Simulation summary

| Crystal | Space group | Case | Method | Remark | Result |
|---|---|---|---|---|---|
| LaPtGe(110) surface | I41md | 6.0 Å thick film | r²SCAN+SOC | - | density of states within about 0.2 eV of the Fermi level 0.627 states/eV per atom |
| RhNiAl2 | P4/mmm | (110) surface, 6.2 Å film | optB88-vdW | - | density of states within about 0.2 eV of the Fermi level 0.506 states/eV per atom |
| Mn2FeSn | Ama2 | (100) surface, 6.4 Å film | PBE | doubtful | density of states within about 0.2 eV of the Fermi level 1.007 states/eV per atom |
| yttrium nickel borocarbide (YNi2B2C) | I4/mmm | (100) surface plane, 5.3 Å thick film | PBE | - | density of states within about 0.2 eV of the Fermi level 0.537 states/eV per atom |
| TaNbCN(11-20) surface | R3m | 4.7 Å thick film | PBE | - | density of states within about 0.2 eV of the Fermi level 0.630 states/eV per atom |
| Ti3SnS8 | P-3m1 | sheet, 2-layer | PBE+D3(BJ) | doubtful | density of states within about 0.2 eV of the Fermi level 0.071 states/eV per atom |
| TaMoSe4 | Cm | sheet, 2-layer | r²SCAN+rVV10 | - | density of states within about 0.2 eV of the Fermi level 0.545 states/eV per atom |
| Ru3Pt(100) surface | Imm2 | 4.1 Å thick film | LDA | doubtful | density of states within about 0.2 eV of the Fermi level 1.588 states/eV per atom |
| NbSiC2(11-20) surface | R3m | 8.0 Å thick film | LDA | - | density of states within about 0.2 eV of the Fermi level 0.300 states/eV per atom |
| VPtNi | Pmmm | (110) surface, 8.5 Å film | PBE | - | density of states within about 0.2 eV of the Fermi level 1.116 states/eV per atom |
| Zr2NC(11-20) surface | R-3m | 9.8 Å thick film | PW91 | - | density of states within about 0.2 eV of the Fermi level 0.411 states/eV per atom |
| AuBi2(111) surface | Fm-3m | 16.4 Å thick film | PW91 | doubtful | density of states within about 0.2 eV of the Fermi level 0.476 states/eV per atom |
| Ti2Ni2GeSi(100) surface | Pmn21 | 7.4 Å thick film | PBE | - | density of states within about 0.2 eV of the Fermi level 1.068 states/eV per atom |
| RhSi | P21/c | (001) surface, 7.7 Å film | MS2 | - | density of states within about 0.2 eV of the Fermi level 0.360 states/eV per atom |
| cubic tantalum carbide(001) surface | - | 17.9 Å thick film | r²SCAN | - | density of states within about 0.2 eV of the Fermi level 0.314 states/eV per atom |
| InGaAlBSb4 | Cm | - | LDA | - | density of states within about 0.2 eV of the Fermi level 0.089 states/eV per atom |
| TaNiSi | F-43m | (110) surface, 4.0 Å film | PBE | - | density of states within about 0.2 eV of the Fermi level 1.463 states/eV per atom |
| dimolybdenum nitride (Mo2N) | R-3m | (10-11) surface plane, 9.8 Å thick film | LDA | - | density of states within about 0.2 eV of the Fermi level 0.651 states/eV per atom |
| rock-salt titanium carbide(001) surface | - | 10.7 Å thick film | r²SCAN | - | density of states within about 0.2 eV of the Fermi level 0.132 states/eV per atom |
| δ-WN | P-6m2 | - | PBE+rVV10L | - | density of states within about 0.2 eV of the Fermi level 0.518 states/eV per atom; mean Fermi velocity 6.993 10⁵ m/s |
| titanium monosilicide (TiSi) | Cmmm | (100) surface plane, 10.9 Å thick film | LDA | doubtful: the k-mesh, or the interpolation on it, may be too coarse | density of states within about 0.2 eV of the Fermi level 0.686 states/eV per atom |
| CoNiB2 | Amm2 | (010) surface, 8.6 Å film | PBE | - | density of states within about 0.2 eV of the Fermi level 0.513 states/eV per atom |
| GeAlAsSe(110) surface | P4/mmm | 5.5 Å thick film | rVV10 | - | density of states within about 0.2 eV of the Fermi level 0.229 states/eV per atom |
| Sr2SnBiP2(110) surface | P4mm | 9.4 Å thick film | r²SCAN | - | density of states within about 0.2 eV of the Fermi level 0.343 states/eV per atom |
| CuPt-ordered Ga2AsSb | R3m | - | RPBE | doubtful | density of states within about 0.2 eV of the Fermi level 0.025 states/eV per atom |
| Hf4C3N | R-3m | - | PBEsol | - | density of states within about 0.2 eV of the Fermi level 0.152 states/eV per atom |
| rhombohedral bismuth(11-20) surface | - | 11.4 Å thick film | PBE | doubtful | density of states within about 0.2 eV of the Fermi level 0.129 states/eV per atom |
| Fe2Ni2AsP | R-3m | - | PBEsol | - | density of states within about 0.2 eV of the Fermi level 0.989 states/eV per atom; spin polarisation near the Fermi level -61.00 %; largest spin moment on one atom 0.627 μB |
| TaSi(0001) surface | P63/mmc | 9.8 Å thick film | LDA | doubtful | density of states within about 0.2 eV of the Fermi level 0.444 states/eV per atom |
| Cu2ZrP2(0001) surface | P-3m1 | 12.2 Å thick film | LDA | - | density of states within about 0.2 eV of the Fermi level 0.187 states/eV per atom |
| titanium disulfide (TiS2) | P-3m1 | - | LDA | - | density of states within about 0.2 eV of the Fermi level 0.210 states/eV per atom; mean Fermi velocity 3.924 10⁵ m/s |
| TiTa(100) surface | Cmmm | 4.9 Å thick film | PBEsol | - | density of states within about 0.2 eV of the Fermi level 1.372 states/eV per atom |